Calculations on an adsorbed Au monomer at a type-B step (triangular microfacet) on Ti(0001) with PBEsol yield a distance to the nearest Ti atom (at the step's foot) of 2.67 Å and a magnitude of its Hirshfeld spin moment (at the step's foot) of 0.00 μB.